First-principles data

a free-standing (101) film of 6 cation layers cut from tetragonal (P42/nmc) ZrO2, indexed on a 3.6 × 3.6 × 5.2 Å cell, with 2 H2O taken up on each face, doped with 1 Ti for Zr per 45 Å² cell, dopants in the second cation layer
functional: PBEsol on r2SCAN+rVV10 geometries
remark: the same calculation in r2SCAN+rVV10 missed its lab check
segregation energy from the film's middle (negative if favorable): -0.351 eV per Ti

m-Hf0.5Zr0.5O2 (111) slab in vacuum (P21/c, 6 cation layers), Hf and Zr in alternate planes, bare, doped with 1 Ti for Hf per 49 Å² cell, dopants in the second cation layer
functional: PBEsol on r2SCAN+rVV10 geometries
remark: the same calculation in r2SCAN+rVV10 missed its lab check
segregation energy from the film's middle (negative if favorable): -0.142 eV per Ti

polar o-phase (Pca21) HfO2 (111) film with 6 layers of metal ions and vacuum on both sides, polar axis c, with 1 × (OH⁻ added on the positive face and H⁺ added on the negative face), doped with 1 Ti for Hf per 45 Å² cell, dopants in the outermost cation layer at the polarization's negative face
functional: LDA on r2SCAN+rVV10 geometries
remark: the same calculation in r2SCAN+rVV10 missed its lab check
segregation energy from the film's middle (negative if favorable): -0.236 eV per Ti